Computed values

Crystal  Symmetry  System  Method  Remark  Result
hexagonal TiW$_{3}$P$_{4}$  P$\bar{6}$m2, no. 187  -  r²SCAN  -  B$_{0}$ 223 GPa
cubic Ag$_{3}$Ge$_{5}$P$_{6}$  I$\bar{4}$3m, no. 217  gap: own, wavelength: 365, period: 100, width: 30, height: 150  Meep, on r2SCAN with the gap of VASP's r2SCAN+rVV10  -  wire-grid extinction ratio (ER) at λ = 365 nm 55.0 dB; wire-grid transmittance T at λ = 365 nm 59 %
tetragonal MgIn$_{2}$SiP$_{4}$  I$\bar{4}$2m, no. 121  bands: hse06, direction: fastest, kelvin: 300, field: 100, length: 50  ensemble Monte Carlo (on r2SCAN's valleys corrected by HSE06)  -  maximum electron drift velocity 0.97 10⁷ cm/s; electric field to reach 90% of the maximum electron drift velocity 29 kV/cm; electron velocity roll-off from the peak field E$_{p}$ to 2E_p 3 %; drift velocity of electrons in an electric field of 100 kV/cm 0.94 10⁷ cm/s; electron ⟨E⟩ at 100 kV/cm 0.211 eV; electron ⟨v⟩ over the first 50 nm travelled at F = 100 kV/cm 1.21 10⁷ cm/s
rhombohedral BeAl$_{2}$C$_{2}$  R3m, no. 160  -  r²SCAN  -  E$_{form}$ -0.20 eV per atom
orthorhombic LaAlN$_{2}$  Pna2$_{1}$, no. 33  -  DD-RSH-CAM with spin-orbit coupling  -  calculated bandgap 3.22 eV
rhombohedral SiAsTe$_{3}$  R3m, no. 160  -  r²SCAN  -  elastic shear modulus 12 GPa; Young modulus 31 GPa
rhombohedral Pb$_{3}$W$_{2}$O$_{9}$  R$\bar{3}$c, no. 167  -  r2SCANh  -  volume 14.4 Å³/atom
tetragonal Y$_{2}$Au$_{6}$In  I4/mmm, no. 139  -  r²SCAN  -  spin polarization of the current (negative for minority spin) 0.00 %; minimum plasma frequency over all directions 3.54 eV; largest plasma energy ħω_p along any direction 5.79 eV; ρλ product 15.8 10⁻¹⁶ Ω m²; ρλ along the best axis 13.1 10⁻¹⁶ Ω m²; (ρλ)_max (worst axis) 27.6 10⁻¹⁶ Ω m²
tetragonal PbSn$_{2}$O$_{6}$(1 1 1) slab  P4$_{2}$/mnm, no. 136  -  r²SCAN  may be polar  surface formation energy 1.42 J/m2
Na3Ni2SbO6  C2/m  -  r2SCAN+U  -  maximum zone-center phonon frequency without the nonanalytic correction 622 cm-1
orthorhombic Mg$_{4}$BeSi$_{10}$O$_{25}$  Ccc2, no. 37  -  r²SCAN  -  magnetic moment per atom 0.00 μB/atom
NaMgBr3  Pnma  -  r²SCAN  -  E$_{form}$ -1.71 eV per atom